## orthorhombic CaB (space group Cmcm)
r2SCAN meta-GGA results
formation energy from the elements: -0.21 eV per atom

## HgIn2Se4 (space group Fd-3m)
r²SCANh results
formation energy from the elements: -0.61 eV per atom

## orthorhombic TlBa$_{2}$TaNb$_{2}$O$_{10}$ (space group Cmcm)
r2SCAN meta-GGA results
formation energy from the elements: -2.95 eV per atom

## trigonal Rb$_{2}$K$_{4}$SeS$_{2}$ (space group P$\bar{3}$m1)
HSE06 hybrid DFT results
formation energy from the elements: -1.14 eV per atom

## orthorhombic GdSc$_{22}$CrTe$_{12}$S$_{24}$ (space group Pmm2)
r²SCAN+rVV10 results
formation energy from the elements: -1.88 eV per atom

## Hf5As4 (space group P-3m1)
r2SCAN meta-GGA results
formation energy from the elements: -0.95 eV per atom

## tetragonal Y$_{5}$Ni$_{2}$Sb (space group I4/mcm)
r2SCAN meta-GGA results
formation energy from the elements: -0.55 eV per atom

## monoclinic MgSi$_{2}$O$_{5}$ (space group P2/c)
r2SCAN meta-GGA results
formation energy from the elements: -3.01 eV per atom

## FeCoP (space group F-43m)
r2SCAN meta-GGA results
formation energy from the elements: -0.29 eV per atom

## orthorhombic Gd$_{3}$Co (space group Pnma)
r2SCAN meta-GGA results
formation energy from the elements: -0.01 eV per atom

## AlO(OH) (space group P21/m)
r²SCAN+rVV10 results
formation energy from the elements: -2.52 eV per atom
observed: AlO(OH) (boehmite, Cmcm): formation enthalpy -987.4 kJ/mol (298 K)

## monoclinic ordered Mg$_{0.8}$Zn$_{0.2}$O (space group C2/m)
r²SCAN+rVV10 results
formation energy from the elements: -2.74 eV per atom